Simulation summary

HSE06 ΔSCF on r²SCAN+rVV10 geometries gives an F atom (bonded to S, and to Al of the surface) of intact adsorbed SF6 on clean (0001)-oriented α-Al2O3 surface (adsorbed at an areal density of 0.73/nm²) (remark: its lab check passed, but had no case like this; less sure, as electrons probably drifted into a level that the hole pulls down) a core-level F 1s binding energy (from the vacuum level of the adsorbate-free surface, calibrated to one measured line) of 694.48 eV. RPBE ΔSCF on r²SCAN+rVV10 geometries gives an F atom (in C4F6, which has no bond to the surface; bonded to C; F-C 1.30 Å; one of 2 alike) of reacted octafluorocyclobutane (split into C4F6 (with no bond to the surface) and 2 × F (on Si)) on clean NiSi(010) (Pnma setting, b the shortest axis) (adsorbed at an areal density of 0.89/nm²) (remark: its lab check passed, but had no case like this; the thin slab distorts; the surface is metastable, as it has a lower form; other products may be lower; a charge-transfer final state, so the main line may lie higher) a core-level F 1s binding energy (from the Fermi level, calibrated to one measured line) of 688.26 eV. PBEsol ΔSCF on r²SCAN+rVV10 geometries predicts that an F atom (bonded to B, and to Hf of the surface; one of 2 alike) of intact adsorbed BF3 on hydroxylated monoclinic HfO2(-111) surface (2.3 terminal OH/nm², 2.3 bridging OH/nm²) (adsorbed at an areal density of 0.76/nm²) (remark: its lab check passed, but had no case like this) has a core-level F 1s binding energy (from the vacuum level of the adsorbate-free surface, calibrated to one measured line) of 691.55 eV. HSE06 ΔSCF on r²SCAN+rVV10 geometries predicts that an F atom (in CF; bonded to C) of reacted CF2 (split into CF (on Ga and O) and F (on Ga and Zn)) on bare amorphous InGaZnO4 substrate (adsorbed at an areal density of 0.86/nm²) (remark: its lab check passed, but had no case like this; one small patch, and a learned potential made the glass; other products may be lower; less sure, as electrons probably drifted into a level that the hole pulls down) has a core-level F 1s binding energy (from the vacuum level of the adsorbate-free surface, calibrated to one measured line) of 694.16 eV. r²SCAN ΔSCF on HSE06 geometries gives an added F atom (bonded to 3 Hf at 2.09 to 2.60 Å; 1.6 Å into the amorphous HfO2 from the interface) at an O vacancy with added F (charge -1; 1.6 Å into the amorphous HfO2 from the interface) in a stack of amorphous SiO2 with an amorphous HfO2 overlayer (remark: atoms' shifts narrowly missed their lab check; one small model of the interface; includes a wider rearrangement of the stack; atoms move off their sites) a core-level F 1s binding energy (from the valence band maximum of amorphous HfO2, calibrated to one measured line) of 682.96 eV. PBEsol ΔSCF on r²SCAN+rVV10 geometries predicts that an F atom (bonded to B, and to Ir of the surface) of intact adsorbed BF3 on (2×2)-O_fcc/Ir(111) at θ_O = 0.25 (adsorbed at an areal density of 0.98/nm²) (remark: its lab check passed, but had no case like this; a bond of the surface opens) has a core-level F 1s binding energy (from the Fermi level, calibrated to one measured line) of 684.42 eV. r²SCAN ΔSCF on r²SCAN+rVV10 geometries gives an F atom (bonded to C) of intact adsorbed CF on adsorbate-free Rh (111) facet (adsorbed at an areal density of 1.01/nm²) (remark: its lab check passed, but had no case like this) a core-level F 1s binding energy (from the Fermi level, calibrated to one measured line) of 685.76 eV. r²SCAN ΔSCF on r²SCAN+rVV10 geometries gives an F atom (in C4HF6; bonded to C; F-C 1.31 Å; one of 2 alike) of reacted hexafluorobutadiene (turned into C4HF6 (with H from the slab, on Ru)) on Ru(0001) surface with a monolayer of hydrogen adsorbed at fcc hollow sites (adsorbed at an areal density of 0.99/nm²) (remark: its lab check passed, but had no case like this; other products may be lower) a core-level F 1s binding energy (from the Fermi level, calibrated to one measured line) of 687.60 eV.